{"compound": "monoclinic HfTaSe3Te", "space_group": "Pm, no. 6", "system": "neutral tellurium antisite on the selenium site (site 4 of 6), 24-atom host supercell, chemical potentials taken from the elemental phases", "method": "PBE+D3(BJ)", "defect formation enthalpy ΔHf [eV]": 0.84}
{"compound": "orthorhombic WVS4", "space_group": "Amm2, no. 38", "system": "neutral vanadium antisite on the tungsten site, -3% biaxial (10-10) strain, 24-atom supercell, elemental reference states", "method": "r2SCAN+rVV10", "remark": "doubtful: it includes the strain energy of another functional's geometry", "defect formation enthalpy ΔHf [eV]": -0.29}